{"compound": "O3* dissociation to O2* + O* on O/Ir(111) with an initial coverage of 9.7 O atoms/nm²", "system": "1.03 nm² cell", "method": "harmonic transition-state theory on rev-vdW-DF2", "remark": "this method missed its lab check on clean surfaces' barriers; the layer rearranges into a higher form than its reference, and a lower one may exist; the search may have missed a lower arrangement of the layer; the barrier may be too low, as DFT didn't follow the whole path; any barrier to entering the layer is left out", "common logarithm of the reaction probability per surface collision from the gas phase at 300 °C, layer blocking not included": 0.0}
{"compound": "N2H4(ads) → NH2NH(ads) + H(ads) on Ru(0001) at a CO precoverage of 9.8 nm⁻²", "system": "1.02 nm² cell", "method": "harmonic transition-state theory on rev-vdW-DF2", "remark": "this method missed its lab check on clean surfaces' barriers; any barrier to entering the layer is left out", "common logarithm of the reaction probability per surface collision from the gas phase at 300 °C, layer blocking not included": 0.0}
{"compound": "N2H4* → 2 NH2* on CO-precovered Mo(110) (12.5 CO/nm²)", "system": "1.12 nm² cell", "method": "harmonic transition-state theory on RPBE//rev-vdW-DF2", "remark": "any barrier to entering the layer is left out", "common logarithm of the reaction probability per surface collision from the gas phase at 300 °C, layer blocking not included": -18.1}
{"compound": "reaction Rh(cod)(Cp)* → Rh(cyclo[CCHCHCHCH])(cod)* + H* on Rh(111) precovered with 7.6 CO per nm²", "system": "1.57 nm² cell, cod: 1,5-cyclooctadiene", "method": "harmonic transition-state theory on RPBE//rev-vdW-DF2", "remark": "any barrier to entering the layer is left out; may be too fast, as any rise to the separated fragments isn't counted", "common logarithm of the reaction probability per surface collision from the gas phase at 300 °C, layer blocking not included": -13.1}